Calculated properties

cubic Pt2Al [Fm-3m] was studied in HISS, where its density of states within about 0.4 eV of the Fermi energy equals 0.226 states/eV per atom. Within DFT-r2SCAN, S substituting for Se (next to 1 Cr, 3 Na and 2 Sc) in monoclinic Na2ScCrSe4 [P2/m] (1 of 16 replaced) is found to have a calculated maximum gap around the Fermi energy of 0.914 eV and a calculated energy gap between occupied and unoccupied states of 0.914 eV. orthorhombic MgInBr3 (001) [Pnma] (film thickness 22.7 Å) was studied in DFT-r2SCAN, where its ionization potential equals 5.9 eV. Within r2SCAN+D3(BJ), a neutral Rh vacancy (site 1 of 2) in orthorhombic Ta2Rh3 [Fdd2] (30 atoms per supercell) is found to have a density of states within about 0.4 eV of the Fermi energy of 0.637 states/eV per atom. Ga4Se3S [Cm] was studied in r2SCAN+D3(BJ), where its average nearest-neighbor distance around Se (CN = 3) equals 2.447 Å and its average nearest-neighbor distance around S (CN = 3) equals 2.354 Å. Within HSE06+D3, a sheet of HfSn2S3Se3 [R3] (3 layers) is found to have a cleavage energy E_cl of 0.2 J m-2. trigonal HgZn2SeTe2 [P3m1] was studied in DFT-HSE06, where its calculated maximum gap around the Fermi energy equals 0.468 eV and its calculated energy gap between occupied and unoccupied states equals 0.468 eV. In substituting for vanadium in B2 VRu (25% In substitution) was studied in DFT-r2SCAN, where its a equals 3.051 Å, its ⟨d_NN⟩ (dopant site, 8-fold coordination) equals 2.642 Å and its relative change in mean atomic volume equals 6.684 %. Sb substituting for Se (site 1 of 3) in hexagonal TaW3S2Se6 [P-6m2] (1 of 18 replaced) was studied in SCAN+rVV10 (remark: doubtful: it includes the strain energy of another functional's geometry), where its substitution energy equals 2.0 eV. A neutral Rh antisite on the Co site in cubic RhCo2 [Fd-3m] (24 atoms per supercell) was studied in DFT-PBEsol, where its density of states within about 0.4 eV of the Fermi energy equals 1.240 states/eV per atom, its near-E_F spin polarization equals -55.99 %, its total spin magnetic moment of the cell equals 36.01 μB and its largest atomic spin magnetic moment equals 1.911 μB. Within r2SCAN+D4, a neutral As antisite on the In site (site 3 of 4) in triclinic In4Al3AsSb6 [P1] (28-atom supercell, referenced to the pure elements) is found to have a defect formation enthalpy ΔH_f of 1.7 eV. Within DFT-HSE06, the (0001) surface of hcp Co [P63/mmc] (6.0 Å film) (remark: doubtful: the cells may be in different spin or electronic states, so their differences needn't come from the stated change) is found to have a density of states within about 0.2 eV of the Fermi energy of 0.370 states/eV per atom, a near-E_F spin polarization of -41.06 % and a largest atomic spin magnetic moment of 2.036 μB. Within DFT-HSE06, a neutral O self-interstitial in orthorhombic VGa2O4 [Imma] (28-atom supercell, referenced to the pure elements) (remark: doubtful: it includes the strain energy of another functional's geometry) is found to have a defect formation enthalpy ΔH_f of -0.1 eV. SnPtS2Te2 [Imm2] was studied in optPBE-vdW, where its density of states within about 0.4 eV of the Fermi energy equals 0.285 states/eV per atom. orthorhombic Nb2V3Ru [Cmmm] was studied in DFT-r2SCAN, where its average nearest-neighbor distance around V (CN = 8) equals 2.679 Å. The (100) surface of TaPt5 [C2/m] (12.6 Å film) was studied in DFT-r2SCAN, where its density of states within about 0.2 eV of the Fermi energy equals 0.786 states/eV per atom. orthorhombic InAl2N3 (100) [Imm2] (film thickness 9.6 Å) was studied in DFT-HSE06, where its calculated electronic band gap equals 2.5 eV. Within DFT-HSE06, the (0001) surface of TaRu3 [R-3m] (21.9 Å film) is found to have a calculated electronic band gap of 0.0 eV. orthorhombic Sc3CoCu2 [Cmmm] was studied in DFT-HSE06, where its density of states within about 0.4 eV of the Fermi energy equals 0.560 states/eV per atom, its near-E_F spin polarization equals -2.71 % and its largest atomic spin magnetic moment equals 1.589 μB. The neutral H interstitial in monoclinic Hf3ZrSe6Te2 [P2/m] (24 atoms per supercell) was studied in r2SCAN+D3(BJ), where its largest displacement of a host atom equals 0.196 Å. Within DFT-r2SCAN, a neutral Rh self-interstitial in trigonal Zr3RhGa5 [P31m] (27 atoms per supercell) is found to have a density of states within about 0.4 eV of the Fermi energy of 0.362 states/eV per atom. tetragonal Ta3V2C5 (110) [I4/mmm] (film thickness 8.7 Å) was studied in DFT-HSE06, where its work function φ equals 3.7 eV. tetragonal CoNiCu (110) [P4mm] (film thickness 3.5 Å) was studied in HISS, where its work function φ equals 4.4 eV. A neutral Te vacancy (site 3 of 9) in a sheet of Sc2Bi2Sb2Te9 (30 atoms per supercell) was studied in DFT (LDA) (remark: doubtful), where its ionization potential equals 4.9 eV. Within DFT-HSE06, trigonal CsPdO6I [P312] is found to have an average volume per atom of 17 Å³ per atom. Within mBEEF, a neutral Si antisite on the Rh site in tetragonal SrRh4Si3 [P4/mmm] (32-atom supercell, referenced to the pure elements) (remark: doubtful: it includes the strain energy of another functional's geometry) is found to have a defect formation enthalpy ΔH_f of 1.7 eV. ThSi2-type YSi2 [I41/amd] was studied in DFT-PBEsol, where its density of states within about 0.4 eV of the Fermi energy equals 0.415 states/eV per atom. Within AM05, hexagonal MgZnSSe (10-10) [P63mc] (film thickness 10.4 Å) (remark: doubtful: it includes the strain energy of another functional's geometry) is found to have a surface energy per unit area of 0.6 J m-2. Within optB88-vdW, a neutral Te vacancy (site 2 of 7) in triclinic Cd3Zn4Te7 [P1] (42-atom supercell, referenced to the pure elements) (remark: doubtful: it includes the strain energy of another functional's geometry) is found to have a defect formation enthalpy ΔH_f of 2.3 eV. Within DFT (LDA), In substituting for Fe in cubic MnFe2Si [Fm-3m] (25% In substitution) is found to have a density of states within about 0.4 eV of the Fermi energy of 1.098 states/eV per atom, a near-E_F spin polarization of 14.30 %, a total spin magnetic moment of the cell of 5.466 μB and a largest atomic spin magnetic moment of 2.432 μB. Within DFT-HSE06, a neutral Sr self-interstitial in hexagonal SrHf3N4 [P63/mmc] (48 atoms per supercell) is found to have a density of states within about 0.4 eV of the Fermi energy of 0.181 states/eV per atom. Within GW (G0W0@r2SCAN), Se substituting for Te (next to 2 Cd and 2 Hg) in orthorhombic Cd2HgZnTe4 [Amm2] (1 of 16 replaced) is found to have a calculated maximum gap around the Fermi energy of 0.922 eV and a calculated energy gap between occupied and unoccupied states of 0.922 eV.